First-principles data

amorphous indium zinc oxide (In:Zn = 1:1 in atomic ratio) with interstitial hydrogen, one H–Zn bond (1.68 Å) and one H–In bond (1.79 Å), first O neighbour of H at 2.44 Å, defect in the -1 charge state; r2SCAN (remark: a learned potential made the glass; this method's wavenumbers just missed their lab check); highest harmonic wavenumber of H 1893 cm-1; Bader charge of H -0.43 e
4H-SiC (space group P63mc), interstitial H; HSE06 (remark: a lower state may be missing; the host's gap may be too narrow); transition level above valence band (+1/-1) 1.77 eV; transition level below conduction band (+1/-1) 1.37 eV
Pca21-phase ZrO2 doped with 6.25% Al and 6.25% Gd (cation-site basis) and containing 3.12% compensating O vacancies (O-site basis), fully relaxed Zr28Al2Gd2O62 supercell, one special quasi-random structure; LDA (remark: a more distorted form of the stress-free polar phase is lower); mean static permittivity (at fixed strain) 25.2; static permittivity along the long axis a (at fixed strain) 20.0; static permittivity along b (at fixed strain) 26.9; static permittivity along the polar axis c (at fixed strain) 28.7
Si(OSiH3)(OH)2–OSiH3 + H2O (aqueous Si–O cleavage assisted by HF, SiO2 cluster model), plus 3 explicit H2O, etchant conc. 1 M, proceeding associatively; ωB97M-V/SMD//B3LYP-D4 (remark: this method missed its lab check); electronic energy of the third transition state relative to the separated reactants (Si-O breaks) 13.0 kJ/mol; electronic energy of the product complex relative to the separated reactants -29.8 kJ/mol
amorphous In-Ga-Zn oxide (In:Ga:Zn = 5:1:6), Zn atom (neighbours O at 1.90, 1.92 and 1.94 Å; nearest metal Ga at 2.69 Å; 5.12 Å from the defect) at an O vacancy holding one H (charge 0; as H on metal; the missing O was bonded to 3 In and 1 Ga; nearest metals In at 2.2 Å, Ga at 2.5 Å, In at 2.7 Å, In at 2.9 Å and Zn at 3.4 Å); LAK on r2SCAN geometries (remark: not checked against measurements; a learned potential made the glass; it may ionize in a larger cell; the isotropic part lacks core polarization; this form is never the stable one in HSE06); isotropic ⁶⁷Zn hyperfine coupling 136 MHz; principal ⁶⁷Zn hyperfine value (smallest in size) 123 MHz; principal ⁶⁷Zn hyperfine value (middle in size) 126 MHz; principal ⁶⁷Zn hyperfine value (largest in size) 159 MHz
gaseous bis(1-dimethylamino-2-methyl-2-propoxo)tin (Sn(dmamp)2), C atom (bonded to 3 H and N; one of 4 alike), isolated molecule; HSE06 ΔSCF on r2SCAN+rVV10 geometries; core-level C 1s binding energy (from the vacuum level, calibrated to one measured line) 290.95 eV; core-level C 1s binding-energy shift (relative to C bonded to 4 H in gaseous CH4) 0.11 eV
gaseous SiMe(SiH3)⁻, doublet, anion of: methyl(silyl)silicon; ωB97X-D3(BJ); Hirshfeld charge on the central Si atom -0.38 e; Hirshfeld charge on the methyl ligand -0.26 e; Hirshfeld charge on the silyl ligand -0.36 e; Hirshfeld spin population on the central Si atom 0.76; Hirshfeld spin population on the methyl ligand 0.08; Hirshfeld spin population on the silyl ligand 0.16
amorphous Al2O3 with 7.2 OH per nm², bis(tert-butylimido)bis(dimethylamido)molybdenum adsorbed on a full inhibitor layer of (dimethylamino)trimethylsilane (bound by SiMe3(NMe2) + H* → SiC3H9* + C2H7N; 2.7 per nm²), less one molecule per cell,, 1.11 nm² cell; rev-vdW-DF2//r2SCAN+rVV10 (remark: not checked against measurements; crowded by its periodic images; one patch of a glass that a learned potential made; the slab has a lower form); molecular adsorption energy (negative if bound) -0.99 eV
transition state of the gas-phase silylation Cu(P(CH3)3)(acac) + SiH4 → Cu(P(CH3)3)(SiH3) + Hacac, singlet path; Hacac: acetylacetone (enol), acac: acetylacetonate; ωB97X-D3(BJ); H-O distance (forming bond) 1.27 Å; H-O Mayer bond order (forming bond) 0.34
MgCu4In (space group F-43m), r2SCAN structure; PBEsol; ballistic conductance per area (across the (001) plane) 0.843 ×10¹⁵ S/m²; ballistic conductance per area (across the (110) plane) 0.888 ×10¹⁵ S/m²; ballistic conductance per area (across the (111) plane) 0.851 ×10¹⁵ S/m²
CH3C(C)NCHCHN* dissociation into CH3CC* and NCHCHN* on the NiAl(110) surface; non-spin-polarized r2SCAN+rVV10//rev-vdW-DF2 in VASP (remark: the same calculation in rev-vdW-DF2 missed its lab check; these minima needn't be the lowest); forward barrier from the local minimum just before the transition state 0.454 eV; reverse barrier from the local minimum just after the transition state 0.857 eV
sinoite (disilicon dinitride oxide), V_Si center, net magnetization 1 μB (q = -1), 0 μB (q = -2), metastable geometry for q = -1; HSE06 (remark: one charge is never the lowest (negative U); such values missed their lab check); emission width at 0 K (electron capture at charge -1) 0.69 eV
wurtzite aluminum nitride, P_N center, ground-state structure at each charge state q; DD-r2SCAN (remark: not checked against measurements); transition level above valence band (+2/+1) 0.95 eV; pressure coefficient of the transition level's height above the valence band (+2/+1) 3 meV/GPa; pressure coefficient of the transition level's depth below the conduction band (+2/+1) 41 meV/GPa
water attack on cluster-modeled GaSb (GaCl2(H2O)-SbH2) with Ga-Sb bond rupture in aqueous solution, microsolvated by 3 additional waters, hydrolysis in pure water; ωB97M-V/SMD//B3LYP-D4 (remark: this method missed its lab check; the metal has fewer neighbors than in many solids, so may react far more easily than its film; the metal may hold too few waters; ωB97M-V's barriers on metals are below measured ones); gas-phase electronic part of the Gibbs energy barrier at 25 °C 122.4 kJ/mol; continuum solvation part of the Gibbs energy barrier at 25 °C -15.5 kJ/mol; zero-point part of the Gibbs energy barrier at 25 °C -13.7 kJ/mol; thermal enthalpy part of the Gibbs energy barrier at 25 °C -2.5 kJ/mol; entropic (-TΔS) part of the Gibbs energy barrier at 25 °C 5.5 kJ/mol
polar Pca2₁ phase of ZrO2 with 3.12 cat.% Sr and compensating vacancies on 1.56% of O sites, (111) film, equibiaxial strain -3%, one SQS realization, cell contents Zr31SrO63; LDA (remark: not checked against measurements); lattice constant a 5.159 Å; lattice constant b 4.971 Å; lattice constant c 5.003 Å
amorphous In-Ga-Zn-O (In:Ga:Zn = 3:2:1), Ga atom (neighbours O at 1.81, 1.85 and 1.89 Å; H at 1.61 Å; nearest metal Ga at 3.19 Å; 1.61 Å from the defect) at an O vacancy holding two H (charge +2; as one H on metal and a hydroxyl; the missing O was bonded to 2 In, 1 Ga and 1 Zn; nearest metals Ga at 1.9 Å, Zn at 2.4 Å, In at 2.7 Å, In at 3.0 Å and In at 3.7 Å); HSE06 ΔSCF on r2SCAN geometries (remark: not checked against measurements; a learned potential made the glass; without the cell's charged background, about 0.2 eV higher per unit of positive charge); core-level Ga 2p binding-energy shift (relative to its element's mean in the defect-free film) 0.26 eV
aqueous cleavage of the Si-O bond of Si(CH=CH2)(OH)2-OSiH3 (a cluster model of a low-k film or a silane's monolayer) by HF with H3O⁺, 3 additional explicit water molecules, 1 M preassociated etchant, associative pathway; ωB97M-V/SMD//B3LYP-D4 (remark: this method missed its lab check); Gibbs energy of the reactant complex relative to the separated reactants (25 °C) 20.8 kJ/mol; Gibbs energy of the first transition state relative to the separated reactants (Si-F forms and H transfer, 25 °C) 61.4 kJ/mol; Gibbs energy of the first intermediate relative to the separated reactants (adduct, 25 °C) 44.7 kJ/mol; Gibbs energy of the second transition state relative to the separated reactants (H transfer, 25 °C) 45.0 kJ/mol; Gibbs energy of the second intermediate relative to the separated reactants (adduct, 25 °C) 38.4 kJ/mol; Gibbs energy of the product complex relative to the separated reactants (25 °C) 9.9 kJ/mol
OH-terminated m-HfO2(-111) (terminal OH: 2.3 nm⁻², bridging OH: 2.3 nm⁻²), C atom (bonded to 2 H, C and Al; C-C 1.54 Å, C-Al 2.01 Å) of intact adsorbed AlEt3, adsorbed at a surface density of 0.76 × 10¹⁴ per cm²; HSE06 ΔSCF on r2SCAN+rVV10 geometries (remark: not checked against measurements; a bond of the surface opens); core-level C 1s binding-energy shift (relative to C bonded to 2 H, C and Al in gaseous AlEt3) -1.22 eV
reaction Ti(N(CH3)2)2Cl2* + Al* → Ti(N(CH3)2)2Cl* + AlCl* on Al-terminated Al3Ti(110); optB88-vdW//rev-vdW-DF2 (remark: this method puts whole depositions too far uphill); reaction energy (each species adsorbed separately) -0.13 eV
hexagonal La2O3 (space group P-3m1), interstitial H, net spin 1 μB at charge 0 and 0 μB at charge -1, in a metastable form at charge 0; HISS (remark: one charge is never the lowest (negative U); this method missed its lab check); transition level above valence band (0/-1) 2.22 eV; transition level below conduction band (0/-1) 3.67 eV
tetragonal STO (space group I4/mcm, tetragonal), V_Ti center, charge -3, spin 1/2, about C1 symmetry, nucleus: Sr with 12 O at 2.44 to 2.97 Å, 2.44 Å from the atom with the most spin, mean of 2 alike; HSE06 (remark: this charge is never the stable one; some of the distortion may be the host's own; the isotropic part lacks core polarization); principal ⁸⁷Sr hyperfine value (smallest in size) 2.79 MHz; principal ⁸⁷Sr hyperfine value (middle in size) 3.50 MHz; principal ⁸⁷Sr hyperfine value (largest in size) 3.71 MHz
the gas-phase reaction Al(CH3)2F → Al(CH2)F + CH4; RPBE//PBE0-D3(BJ) (remark: the same calculation in ωB97M-V missed its lab check on main-group barriers); activation enthalpy at 298 K (one step) 309.4 kJ/mol
bare Si(100), with buckled dimers (p(2×2)), reacted AlHMe2 (split into CH4Al (on Si) and CH3 (on Si)), coverage 0.85 per nm²; r2SCAN on r2SCAN+rVV10 geometries (remark: other products may be lower); shift of the vacuum level by the adsorbate (relative to the adsorbate-free surface) -0.55 eV
adsorbate-free Ir(111), Cl atom (in AlCl2; bonded to Al, and to Ir of the surface) of the adsorbed product of the step AlCl3 → AlCl2* + Cl*, adsorbed at a surface density of 0.98 × 10¹⁴ per cm²; PBEsol ΔSCF on r2SCAN+rVV10 geometries (remark: not checked against measurements; the product may have lower forms); core-level Cl 2p3/2 binding-energy shift (relative to Cl bonded to Al in gaseous AlCl3, after adding the adsorbate-free surface's work function) -2.29 eV